DFT results

- Ni3Ta2Si (space group P6_3/mmc): DFT (PBEsol) G-modulus 125 GPa, Young's modulus (Y) 320 GPa
- Be2SrN2 (space group I4/mcm): hybrid DFT (HSE06) calculated band gap 3.06 eV
- PrPS (001) (space group Pnma): r²SCAN+rVV10 E_surf 0.70 J/m2
- GaFe3Zn2O8 (space group R-3m): r²SCAN+U site magnetic moment (max.) 4.02 μB, net magnetization 0.00 T, energy advantage of parallel spin alignment over the best alternative arrangement -10 meV per magnetic atom
- SrCu2Se2O6Cl2 (space group P2_1): r²SCAN+U mean atomic volume 16.0 Å3/atom
- Ag4O3 (space group I41/amd): DFT (r2SCAN) (remark: the magnetic order is undecided) site magnetic moment (max.) 0.26 μB, net magnetization 0.00 T, energy advantage of parallel spin alignment over the best alternative arrangement -4 meV per magnetic atom
- rhombohedral yttrium oxide fluoride: Boltzmann equation in r²SCAN ratio of coherence conductivity κc to total lattice thermal conductivity κL at 300 K (BTE with the r2SCAN functional) 4.97 %, highest-to-lowest directional ratio of lattice thermal conductivity κl at 300 K obtained by solving the BTE with r2SCAN force constants 1.45, lattice thermal conductivity along the least conductive direction at 300 K (BTE, r2SCAN) 5.85 W/mK, r2SCAN BTE mode-averaged phonon linewidth normalized by frequency at 300 K 2.59 %, average lattice thermal conductivity at 300 K (r2SCAN) 7.59 W/mK
- indium orthoniobate (space group P2/c), temperature: 300: hybrid DFT (HSE06) lattice thermal conductivity along the most conductive direction at 300 K from the Boltzmann transport equation with HSE06 11.72 W/mK, orientation-averaged phonon thermal conductivity at 300 K excluding phonon-isotope scattering (BTE with the HSE06 hybrid functional) 9.19 W/mK, proportion of heat-carrying phonon scattering due to 4-phonon interactions at 300 K (Peierls-Boltzmann equation, HSE06 hybrid functional) 4.3 %, mean free path above which phonons carry half of the heat at 300 K (Boltzmann transport, HSE06) 35.2 nm, a-axis lattice thermal conductivity at 300 K (BTE, HSE06) 9.52 W/mK, κph,b (300 K, HSE06 BTE) 6.38 W/mK
- Y2SnSe (space group I41/amd): r²SCAN+rVV10 κ-weighted median phonon MFP (r2SCAN, BTE, 300 K) 40.9 nm, four-phonon contribution to the total scattering rate of heat-carrying phonons at 300 K (BTE, r2SCAN) 13.8 %
- PtSrSi (0001) (space group P-6m2): DFT (r2SCAN) E_surf 1.10 J/m2
- TaGa11La6O28 (space group C2): DFT (r2SCAN) ρ_calc 6.13 g cm⁻³, formation energy ΔEcp relative to the most competing phases 2 meV/atom, cohesive energy per atom 5.84 eV atom⁻¹ [observed: La3Ta0.5Ga5.5O14 (alloy, langasite type, P321): density 6.12 g/cm³ (single crystal, 298 K)]
- Sn2MnO6 (space group P4_2/mnm): r²SCAN+U total magnetic moment per atom 0.33 μ_B/atom